{"formula": "Ge6MoZr2", "sg": "C222, No. 21", "case": "(001) surface, 20.6 Å thick film", "xc": "DFT-HSE06", "remark": "doubtful", "density of states within about 0.2 eV of the Fermi level [states/eV per atom]": 0.322}
{"formula": "GaMgNi2", "sg": "P4/mmm, No. 123", "xc": "DFT (LDA)", "density of states within about 0.2 eV of the Fermi level [states/eV per atom]": 0.545, "mean Fermi velocity [10⁵ m/s]": 5.011}
{"formula": "Ca2ScO3", "case": "(001) film, about 10 Å thick ({110} on the underlying cubic axes)", "xc": "DFT-PBEsol", "density of states within about 0.2 eV of the Fermi level [states/eV per atom]": 0.326}
{"formula": "Sb5Sc4Ti", "sg": "I4/mmm, No. 139", "case": "(110) surface, 11.5 Å thick film", "xc": "r²SCAN+D3(BJ)-ATM+SOC", "density of states within about 0.2 eV of the Fermi level [states/eV per atom]": 0.378}
{"formula": "VW8", "sg": "I4/mmm, No. 139", "case": "(110) surface, 6.6 Å thick film", "xc": "DFT-PBEsol", "density of states within about 0.2 eV of the Fermi level [states/eV per atom]": 0.905}
{"formula": "HfTe4Ti", "sg": "P2/m, No. 10", "case": "isolated sheet, 2 monolayers", "xc": "r²SCAN+D3(BJ)", "density of states within about 0.2 eV of the Fermi level [states/eV per atom]": 0.270}
{"formula": "Ir2Si2Sr", "sg": "P4/nmm, No. 129", "xc": "SCAN+rVV10", "density of states within about 0.2 eV of the Fermi level [states/eV per atom]": 0.433}
{"formula": "Mg3RuRh2Sn3", "sg": "P-62m", "case": "(10-10) surface, 19.5 Å film", "xc": "DFT-r2SCAN", "density of states within about 0.2 eV of the Fermi level [states/eV per atom]": 0.478}
{"formula": "AgPdSc2", "sg": "Fm-3m, No. 225", "case": "(110) surface, 9.4 Å thick film", "xc": "r²SCAN+rVV10+SOC", "density of states within about 0.2 eV of the Fermi level [states/eV per atom]": 0.857}
{"formula": "Co2NiTe6", "sg": "P-31m, No. 162", "case": "isolated sheet, 2 monolayers", "xc": "MS1", "density of states within about 0.2 eV of the Fermi level [states/eV per atom]": 0.326}
{"formula": "CuTaTi", "sg": "P4/nmm, No. 129", "case": "(100) surface, 6.4 Å thick film", "xc": "HSEsol", "density of states within about 0.2 eV of the Fermi level [states/eV per atom]": 0.646}
{"formula": "MgNi", "sg": "P63/mmc", "case": "(10-10) surface, 8.6 Å film", "xc": "r²SCAN+rVV10", "density of states within about 0.2 eV of the Fermi level [states/eV per atom]": 0.636}
{"formula": "Sn2SrZn", "sg": "P21/m, No. 11", "case": "(010) surface, 9.0 Å thick film", "xc": "DFT-r2SCAN", "remark": "doubtful", "density of states within about 0.2 eV of the Fermi level [states/eV per atom]": 0.309}
{"formula": "InIr2U2", "sg": "P4/mbm, No. 127", "xc": "DFT-PBEsol", "density of states within about 0.2 eV of the Fermi level [states/eV per atom]": 1.956, "spin polarisation near the Fermi level [%]": 40.19, "largest spin moment on one atom [μB]": 0.445}
{"formula": "InSeTl", "sg": "C2/m, No. 12", "xc": "DFT-PBEsol", "density of states within about 0.2 eV of the Fermi level [states/eV per atom]": 0.235}
{"formula": "Ca2Sc2Sb2P", "sg": "I4/mmm", "case": "(100) surface, 4.8 Å film", "xc": "r²SCAN+SOC", "density of states within about 0.2 eV of the Fermi level [states/eV per atom]": 0.732}